Within r2SCAN meta-GGA, a (001) slab of orthorhombic V11Mo intermetallic (space group Immm) (slab thickness = 12.6 Å) is found to have a density of states within about 0.2 eV of the Fermi energy of 1.519 states/eV per atom.
The (010) surface of Sr2CaGa2Ge2 (space group Immm) (11.6 Å film) was studied in optB88-vdW, where its density of states within about 0.2 eV of the Fermi energy equals 0.393 states/eV per atom.
A (100) slab of tetragonal PuMn2Si2 (plutonium manganese silicide) (space group I4/mmm) (slab thickness = 7.6 Å) was studied in PBEsol+SOC, where its density of states within about 0.2 eV of the Fermi energy equals 1.604 states/eV per atom, its largest on-site spin moment equals 4.715 Bohr magnetons and its largest magnitude of the atomic orbital moment μL equals 2.841 Bohr magnetons.
A (100) slab of tetragonal BaPdCuSb2 (barium palladium copper antimonide) (space group P4/nmm) (slab thickness = 7.0 Å) was studied in TM, where its density of states within about 0.2 eV of the Fermi energy equals 0.744 states/eV per atom.
A (001) slab of monoclinic V4W5 intermetallic (space group C2/m) (slab thickness = 13.0 Å) was studied in r2SCAN meta-GGA, where its density of states within about 0.2 eV of the Fermi energy equals 0.783 states/eV per atom.
Within r2SCAN meta-GGA, the (001) surface of Sc5PS4 (space group Immm) (9.1 Å film) is found to have a density of states within about 0.2 eV of the Fermi energy of 0.674 states/eV per atom.
A (100) slab of orthorhombic MoNiSi (molybdenum nickel silicide) (space group Pnma) (slab thickness = 11.9 Å) was studied in HSE06 hybrid DFT, where its density of states within about 0.2 eV of the Fermi energy equals 0.408 states/eV per atom.
Within WC, a (100) slab of tetragonal La2Ni2In intermetallic (space group P4/mbm) (slab thickness = 3.8 Å) (remark: doubtful) is found to have a density of states within about 0.2 eV of the Fermi energy of 0.738 states/eV per atom.
Within r2SCAN meta-GGA, a (100) slab of tetragonal SrRhNiSb2 (strontium rhodium nickel antimonide) (space group P4/nmm) (slab thickness = 6.7 Å) is found to have a density of states within about 0.2 eV of the Fermi energy of 0.532 states/eV per atom.
Within AM05, a (11-20) slab of rhombohedral Hf2NbMoC4 (hafnium niobium molybdenum carbide) (space group R3m) (slab thickness = 4.8 Å) is found to have a density of states within about 0.2 eV of the Fermi energy of 0.452 states/eV per atom.
The (110) surface of Hf2NbCN2 (space group I4mm) (4.5 Å film) was studied in rMS-RPBEl, where its density of states within about 0.2 eV of the Fermi energy equals 0.444 states/eV per atom.
A (110) thin film of Sc2PtPd intermetallic (t ≈ 9 Å, outermost Pd atoms replaced with Li) was studied in GGA-PBEsol, where its density of states within about 0.2 eV of the Fermi energy equals 0.865 states/eV per atom.
Within HSE06 hybrid DFT, a (10-10) slab of hexagonal WCoGe (tungsten cobalt germanide) (space group P-62m) (slab thickness = 5.2 Å) is found to have a density of states within about 0.2 eV of the Fermi energy of 0.394 states/eV per atom, a DOS spin polarization near EF of 11.83 % and a largest on-site spin moment of 1.997 Bohr magnetons.
La5As4S (space group I4/mmm) was studied in TM, where its density of states within about 0.2 eV of the Fermi energy equals 0.240 states/eV per atom.
Within HSE12s, a (100) thin film of TiAu intermetallic (t ≈ 14 Å, outermost Au atoms replaced with Ag) is found to have a density of states within about 0.2 eV of the Fermi energy of 0.563 states/eV per atom, a DOS spin polarization near EF of 18.42 % and a largest on-site spin moment of 1.653 Bohr magnetons.
Within N12, a (100) slab of tetragonal Y4AsTe3 (space group I4/mmm) (slab thickness = 9.0 Å) (remark: doubtful) is found to have a density of states within about 0.2 eV of the Fermi energy of 0.449 states/eV per atom.
Ba3Au2Ge4 (space group C2/m) was studied in HSE06 hybrid DFT, where its density of states within about 0.2 eV of the Fermi energy equals 0.467 states/eV per atom.
Within r2SCAN meta-GGA, a (100) slab of tetragonal YTi2Ga2 intermetallic (space group I4/mmm) (slab thickness = 4.0 Å) is found to have a density of states within about 0.2 eV of the Fermi energy of 0.712 states/eV per atom, a DOS spin polarization near EF of 30.50 % and a largest on-site spin moment of 1.117 Bohr magnetons.
Within HSE06 hybrid DFT, a (100) slab of tetragonal TaWAu intermetallic (space group P4/nmm) (slab thickness = 8.2 Å) is found to have a density of states within about 0.2 eV of the Fermi energy of 0.508 states/eV per atom.
Within HSE06 hybrid DFT, the (11-20) surface of Sc4IrCoNi2 (space group R-3m) (6.6 Å film) is found to have a density of states within about 0.2 eV of the Fermi energy of 0.544 states/eV per atom.
A (110) slab of orthorhombic LaIr2Al3 intermetallic (space group Cmcm) (slab thickness = 12.3 Å) was studied in N12, where its density of states within about 0.2 eV of the Fermi energy equals 0.594 states/eV per atom.
A (11-20) slab of rhombohedral TaMoN (tantalum molybdenum nitride) (space group R3m) (slab thickness = 7.4 Å) was studied in GGA-PBEsol, where its density of states within about 0.2 eV of the Fermi energy equals 0.633 states/eV per atom.
A (100) slab of tetragonal CeOBiS2 (space group P4/nmm) (slab thickness = 4.0 Å) was studied in GGA-PBEsol (remark: doubtful), where its density of states within about 0.2 eV of the Fermi energy equals 1.210 states/eV per atom.
Within r2SCAN meta-GGA, the (100) surface of PtAg2 (space group P2/m) (20.8 Å film) is found to have a density of states within about 0.2 eV of the Fermi energy of 0.389 states/eV per atom.
A (111) slab of cubic Mn3Rh intermetallic (space group Pm-3m) (slab thickness = 6.2 Å) was studied in GGA-PBEsol (remark: doubtful), where its density of states within about 0.2 eV of the Fermi energy equals 1.172 states/eV per atom, its DOS spin polarization near EF equals -1.92 % and its largest on-site spin moment equals 1.891 Bohr magnetons.
hexagonal La6RhSn2 intermetallic (space group P-62m) was studied in r²SCAN+D3(BJ)-ATM+SOC, where its density of states within about 0.2 eV of the Fermi energy equals 1.293 states/eV per atom.
tetragonal TaCu5 intermetallic (space group P4/mmm) was studied in r²SCAN+SOC, where its density of states within about 0.2 eV of the Fermi energy equals 0.499 states/eV per atom.
A (101) slab of tetragonal HfTa5Mo4 intermetallic (space group P4/mmm) (slab thickness = 6.3 Å) was studied in HISS, where its density of states within about 0.2 eV of the Fermi energy equals 0.728 states/eV per atom.
Within DFT-LDA, tetragonal Ag2Cu5 intermetallic (space group I4/mmm) is found to have a density of states within about 0.2 eV of the Fermi energy of 0.289 states/eV per atom.
Within DFT-LDA, a (11-20) slab of hexagonal IrB3 (iridium boride) (space group P-6m2) (slab thickness = 7.3 Å) is found to have a density of states within about 0.2 eV of the Fermi energy of 0.413 states/eV per atom.
Within vdW-DF-C09, a (10-11) slab of rhombohedral Rh3Sn4 intermetallic (space group R-3m) (slab thickness = 3.5 Å) is found to have a density of states within about 0.2 eV of the Fermi energy of 0.779 states/eV per atom.
Within r2SCAN meta-GGA, NbW3Mo (space group Fmm2) is found to have a density of states within about 0.2 eV of the Fermi energy of 0.414 states/eV per atom.